First-principles data

4H-silicon carbide, Ge–Ge defect pair (Ge_Si–Ge_Si), 4H polytype, 0 charge state, Si site with 4 C neighbors at 1.89–1.90 Å; DFT (r2SCAN) (remark: such values missed their lab check); initial-state C 1s core-level binding energy shift relative to the pristine crystal for an atom 1.2 Å from the defect center 0.25 eV; initial-state C 1s core-level binding-energy shift relative to the perfect crystal, averaged over 4 atoms 2.5 Å from the defect center 0.15 eV; initial-state Si 2p core-level binding energy shift relative to the pristine crystal for an atom 2.7 Å from the defect center -0.08 eV; initial-state C 1s core-level binding-energy shift relative to the perfect crystal, averaged over 2 atoms 3.3 Å from the defect center 0.08 eV; initial-state Si 2p core-level binding-energy shift relative to the perfect crystal, averaged over 5 atoms 4.1 Å from the defect center -0.03 eV; initial-state Si 2p core-level binding-energy shift relative to the perfect crystal, averaged over 2 atoms 4.6 Å from the defect center -0.07 eV
cubic diamond (carbon), N–Sn defect pair (N_C–Sn_C), defect charge of +1; DFT (r2SCAN) (remark: such values missed their lab check; one k-point can split like atoms by about 0.3 eV); initial-state C 1s core-level binding-energy shift relative to the perfect crystal, averaged over 3 atoms 1.9 Å from the defect center 2.28 eV; initial-state C 1s core-level binding-energy shift relative to the perfect crystal, averaged over 3 atoms 2.4 Å from the defect center -0.41 eV; initial-state C 1s core-level binding-energy shift relative to the perfect crystal, averaged over 6 atoms 2.6 Å from the defect center 1.13 eV; initial-state C 1s core-level binding-energy shift relative to the perfect crystal, averaged over 3 atoms 3.1 Å from the defect center 0.83 eV